Q: What does HSE06 hybrid DFT give for carbon on the nitrogen site neighboring carbon on the nitrogen site in AlN (charge +1, spin 1/2, about Cs symmetry, nucleus: Al with 2 N at 1.82 Å and 2 C at 1.87 to 1.97 Å, 1.87 Å from the atom with the most spin) (remark: this charge is never the stable one; the isotropic part lacks core polarization)?
A: The principal ²⁷Al hyperfine value (smallest in size) is -11.4 MHz, the principal ²⁷Al hyperfine value (middle in size) is -13.1 MHz and the principal ²⁷Al hyperfine value (largest in size) is -14.9 MHz.